Compound; Space group; System; Functional; Remark; Highest zone-center phonon [cm-1]
BaSrNI; P-6m2; -; PBEsol; without LO-TO splitting; 401
Y2ZnO4; Cmcm; -; r2SCAN; without LO-TO splitting; 576
CuAuNi2; Cmmm; -; WC; without LO-TO splitting; 277
KCsPH; P3m1; -; BEEF-vdW; without LO-TO splitting; 2139
Zn2SnTl2Te4; C2/m; -; PBEsol; without LO-TO splitting; 177
AsOF; P-1; at 8 GPa; rVV10; without LO-TO splitting; 642
BiGa2Al3As6; P3m1; on the lattice of InGa2Al3As6; r2SCAN; without LO-TO splitting; 381
Ir3La2Ge; R-3m; -; PBEsol; without LO-TO splitting; 229
Ba5Ta4O15; P-3m1; +0.8% uniaxial strain along [1-100]; HSE06; without LO-TO splitting; 876
InTlRb2O4; P2/m; +1% biaxial strain in the (010) plane; r2SCAN+D3(BJ)-ATM; without LO-TO splitting; 464
NiNO2F6; Cmmm; at 1.5 GPa; r2SCAN+D3(BJ); without LO-TO splitting; 2442
Hf2AlCuO6; R3; at 8 GPa; PET-OMat-S (machine-learned potential); without LO-TO splitting; 733